Simulation summary

Q: What does r2SCAN+U give for quadruple perovskite PrCu3Ru4O12 (remark: 4f levels left out)?
A: The total magnetic moment without the 4f contribution is 8 μB per formula unit, the magnetisation excluding the 4f contribution is 0.44 T and the P(EF) in % without 4f magnetic moments is -100.

Task: estimate the DFT-r2SCAN result for TbCoH4 (Cmcm).
Answer: total magnetic moment without the 4f contribution 0.00 μB per formula unit

Q: What does DFT-r2SCAN give for orthorhombic Sm3Co3Ga (Cmcm)?
A: The total magnetic moment without the 4f contribution is 0.00 μB per formula unit.

Task: estimate the DFT-r2SCAN result for ErGa (Cmcm).
Answer: total magnetic moment without the 4f contribution 0.22 μB per formula unit, magnetisation excluding the 4f contribution 0.057 T and P(EF) in % without 4f magnetic moments 35

Q: What does r2SCAN+U give for double perovskite NaHoNiWO6?
A: The total magnetic moment without the 4f contribution is 0.00 μB per formula unit.

Q: What does DFT-r2SCAN give for tetragonal SmCoAsO (P4/nmm)?
A: The total magnetic moment without the 4f contribution is 0.57 μB per formula unit, the magnetisation excluding the 4f contribution is 0.10 T and the P(EF) in % without 4f magnetic moments is 35.

Task: estimate the DFT-r2SCAN result for tetragonal SmNi9In2 (P4/mbm).
Answer: total magnetic moment without the 4f contribution 0.00 μB per formula unit

Q: What does r2SCAN+U give for triclinic Er2CuGe4O12 (P-1)?
A: The total magnetic moment without the 4f contribution is 1 μB per formula unit and the magnetisation excluding the 4f contribution is 0.047 T.